| compound | symmetry | method | result | expt. |
|---|---|---|---|---|
| rhombohedral FeRuB₂O₆ | R3̄, no. 148 | PBEsol+U, of the electrons alone, at long wavelengths | refractive index n 2.432; n_max − n_min 0.090 | - |
| ScMg3TiSb4 | Pmn21 | r2SCAN+rVV10 | net magnetization 0.12 μB/atom | - |
| tetragonal Cu₂YBaO₅ | P4/mmm, no. 123 | r²SCAN | net magnetization 0.00 μB/atom | - |
| orthorhombic Ag₄BaO₃ | Pbcm, no. 57 | r2SCAN+rVV10 | volumetric mass density 7.24 g/cc; decomposition energy ΔE_d (compound minus competing phases) 50 meV atom⁻¹; cohesion energy 3.79 eV/atom | - |
| Sc7Zr3S12 | P-3 | r2SCAN+rVV10 | heat of formation -2.06 eV/atom | - |
| trigonal Zn₂SrN₂ | P3̄m1, no. 164 | AFQMC on cohesion (with the RPA's size correction) | E_coh (AFQMC) 3.25 eV/atom; correlation share of E_coh 59 % | - |
| rock-salt strontium monoxide | Fm3̄m, no. 225 | r²SCAN | heat of formation -2.98 eV/atom | formation enthalpy = -3.07 eV/atom (298 K) |
| CdPo | F-43m | r²SCAN | net magnetization 0.00 μB/atom | - |